Simulation summary

At the r2SCAN shifted to the HSE06 gap level, Li3Tb2YSe6 (C2/m) shows a refractive index at 589 nm (perpendicular to the ab plane) of 2.54, a refractive index at 589 nm (along b) of 2.68 and a refractive index at 589 nm (along a) of 2.68.
At the DFT-r2SCAN level, Sn2BaF10 (C2/c) shows a hole mass (at 19° from the normal to the ab plane) of 12 m_e, a hole mass (along b) of 17 m_e and a hole mass (at 19° from a) of 29 m_e.
According to r2SCAN+rVV10, Y8AsP3Te4 (R-3m) has a states at the Fermi level of 0.39 per eV per atom.
At the DFT-r2SCAN level, Pd8Fe2Ti (C2/m) shows a mean Bader basin volume (Ti) of 9.5 Å³, a mean Bader basin volume (Fe) of 10.8 Å³ and a mean Bader basin volume (Pd) of 16.1 Å³.
According to DFT-r2SCAN, Sn3GaAg (C2/m) has a mean Bader charge (Ag) of -0.31 e, a mean Bader charge (Ga) of 0.06 e and a mean Bader charge (Sn) of 0.08 e.
According to DFT-r2SCAN, Mg3Ca2Sr (P4/mmm) has a colour CIELAB (L*) of 82, a colour CIELAB (a*) of -6, a colour CIELAB (b*) of 2 and a colour CIELAB (C*) of 6.
According to DFT-HSE06, IrLi2K2O4 (C2/m) has a sizes of the largest moments within atomic spheres (Ir) of 0.52 μB.
According to DFT-r2SCAN, CuAgZn2 (P4/mmm) has a unscreened plasma energy of free electrons of 8.98 eV, a least unscreened plasma energy over polarisations of 8.44 eV, a lowest plasmon of 11.73 eV, a plasmonic quality −ε1/ε2 at 633 nm of 4.4, a sunlight absorbed by an opaque piece of 19 % and a daylight through a 10 nm film of 48 %.
According to DFT-r2SCAN, CaBa3Si2 (Ibam) has an electron effective mass of 0.20 m_e.
At the DFT-HSE06 level, PdFe2I8 (C2/m) shows a theoretical band gap of 1.8 eV.
According to DFT-r2SCAN, Al5Ag5Y2 (Pmmm) has a states at the Fermi level per eV per atom of its element (Y 4d) of 0.62, a states at the Fermi level per eV per atom of its element (Ag 4d) of 0.047 and a states at the Fermi level per eV per atom of its element (Al 3p) of 0.26.
At the DFT-r2SCAN level, ScNdSi (I4/mmm) shows an elastic constant (C11) of 123 GPa, an elastic constant (C12) of 46.2 GPa, an elastic constant (C13) of 39.0 GPa, an elastic constant (C33) of 152 GPa, an elastic constant (C44) of 43.5 GPa and an elastic constant (C66) of 70.7 GPa.
According to DFT-r2SCAN, Ru2AlGe (P4/mmm) has a width of hyperbolic range of 0.00 eV and a mean interband ε2 from 800 to 2500 nm of 5.3.
At the r2SCAN+rVV10 level, SnSr2Se4 (P2_1/m) shows a volume of 30 Å³/atom.
According to r2SCAN+rVV10, Sc5Sb4Te (I4/m) has an elastic constant (C11) of 154 GPa, an elastic constant (C12) of 38.7 GPa, an elastic constant (C13) of 23.9 GPa, an elastic constant (C33) of 172 GPa, an elastic constant (C44) of 31.1 GPa and an elastic constant (C66) of 46.0 GPa.
According to r2SCAN shifted to the HSE06 gap with spin–orbit coupling, TaBi2LiS6 (R3) has a theoretical onset above band gap of 0.04 eV, an onset of direct absorption at 10 per μm of 1.88 eV, a direct absorption at 589 nm of 26 per μm and an efficiency of an ideal solar cell 0.5 μm thick by direct absorption of 29.1 %.
According to DFT-r2SCAN, ZnCoLa3 (C2/m) has a mean Bader charge (La) of 0.84 e, a mean Bader charge (Co) of -1.32 e and a mean Bader charge (Zn) of -1.19 e.
According to DFT-r2SCAN, Ir3Ru2Co (P2_1/m) has a volume of 13 Å³/atom.
According to DFT-r2SCAN, GaV3N (Pm-3m) has a reflectance (450 nm) of 50 %, a reflectance (550 nm) of 48 %, a reflectance (633 nm) of 51 % and a reflectance (650 nm) of 51 %.
At the DFT-r2SCAN level, Au3RhSc4 (Pmmm) shows an elastic constant (C44) of 25.5 GPa, an elastic constant (C55) of 50.6 GPa and an elastic constant (C66) of 52.0 GPa.
At the DFT-r2SCAN level, GaAu7Sr2 (P-4m2) shows a nearest neighbours (Au–Au) of 2.68 Å, a nearest neighbours (Au–Ga) of 2.74 Å and a nearest neighbours (Sr–Au) of 3.24 Å.
According to DFT-HSE06, AgSO4·H2O (P-1) has a sizes of the largest moments within atomic spheres (Ag) of 0.56 μB.
At the r2SCAN+rVV10 level, Cs7SbH2Br2 (Imm2) shows an electron mass (along b) of 0.41 m_e, an electron mass (along c) of 0.48 m_e and an electron mass (along a) of 0.50 m_e.
At the r2SCAN+rVV10 level, Sn2BiTl3Te6 (C2/m) shows a volume of 33 Å³/atom.